DFT results

Calculations on the band of the Al-O stretch of O bonded to Al and two Hf (mixed with the skeletal bend at Hf bonded to C and six O; one mode per cell) at the reacting site after the step O-H* + AlMe3 → O-AlMe2* + CH4 on hydroxylated m-HfO2(-111) surface (OH coverage: 2.3 nm⁻² terminal, 2.3 nm⁻² bridging) (supercell cross-section 1.3 nm²) with r2SCAN+rVV10 (remark: the product may have lower forms) yield a mean length of the stretching bonds of 1.768 Å, a Cartesian force constant between the bond's two atoms (along the bond) of 13.8 eV/Å² and a share of the named motion in the band of 51 %.